compound & symmetry & case & method & remark & result \\
\hline
CoIr$_2$Ni & C2/m & uniaxial ε_[100] = +1.5%, ε$_⊥$ = 0 & HSE06 & - & N(E) within ~0.2 eV of E$_F$ 0.417 states/eV per atom; near-E$_F$ spin polarization -23.76 %; maximum site-projected spin moment 2.398 μB; total energy per atom referenced to zero strain 4.322 meV per atom; uniaxial stress (tension positive) 6.796 GPa \\
Li$_2$S$_3$SeTa$_2$ & P3m1 & - & PBEsol & - & K$_0$ 87 GPa \\
AgGaTe$_2$ & I$\bar{4}$2d & (110) biaxial strain, ε = +3% & HSE06 & - & wavenumber of the lowest-lying optical phonon at the Brillouin zone centre (negative if imaginary) 34.34 cm⁻¹ \\
C$_2$SSeV$_4$ & P$\bar{6}$m2 & - & r²SCAN & - & density ρ 6.003 g/cm^3; mean NN distance 2.177 angstrom; cell length a 3.158 angstrom; c-axis length 10.85 angstrom; mean distance between the vanadium site and the 3 closest atoms 2.066 angstrom \\
FeNb$_{10}$Re & I4/mmm & - & MACE-MPA-0 (machine-learned potential) & - & K$_0$ 203 GPa \\
Ga$_3$Hf$_2$O$_3$Zr$_4$ & P1 & - & HSE06 & - & N(E) within ~0.4 eV of E$_F$ 0.516 states/eV per atom; alloy formation enthalpy from the R3m parent compounds Hf$_2$GaO and Zr$_2$GaO -2.132 meV per atom \\
MnCN2 & P-6m2 & on the lattice of FeCN2 & HSE06 & - & magnetization M 0.00 μB/atom \\
F$_2$FeO$_2$Sr$_2$ & I4/mmm & under uniaxial strain of -1.2% in the [110] direction & r²SCAN & - & wavenumber of the lowest-lying optical phonon at the Brillouin zone centre (negative if imaginary) 121.9 cm⁻¹ \\
N$_3$Ta$_4$ & I4/mmm & under uniaxial strain of +2.4% in the [001] direction & PBEsol & - & N(E) within ~0.2 eV of E$_F$ 0.333 states/eV per atom; total energy per atom referenced to zero strain 11.94 meV per atom; uniaxial stress (tension positive) 13.22 GPa \\
Y2SbTe & C2/m & - & AM05 & - & N(E) within ~0.4 eV of E$_F$ 0.414 states/eV per atom \\
ordered Cd$_{0.75}$Zn$_{0.25}$Se & P$\bar{4}$m2 & - & BLYP & - & hole effective mass m$_h$* harmonically averaged over directions 0.134 m0 \\
CuRu$_2$Ta & I$\bar{4}$m2 & lattice fixed to that of TaRu$_2$Pt & LDA & - & calculated bandgap energy 0.00 eV \\
Al$_2$CuIr & P$\bar{6}$m2 & - & r2SCAN+rVV10 & - & ρ$_{0λ}$ within the basal plane 9.133 10⁻¹⁶ Ω m²; c-axis resistivity–mean free path product 6.779 10⁻¹⁶ Ω m² \\
Al$_3$IrMg$_2$ & P6$_3$/mmc & - & PBEsol & - & mean atomic volume 16.6 Å³ per atom \\
RbCdCl3 & P63/mmc & +1.5% biaxial strain in the (10-10) plane & HSE06 & - & c-axis length 6.660 angstrom; density ρ 3.272 g/cm^3; mean NN distance 2.840 angstrom; shortest Cl–X distance (X in the first shell) 2.638 angstrom; distance from Cl to its farthest first-shell neighbor 2.648 angstrom; strain along the (10$\bar{1}$0) plane normal -0.905 % \\
Ca2ZnNSb & P4/mmm & - & HSE06 & without LO-TO splitting & highest Γ-point phonon frequency 486 cm⁻¹ \\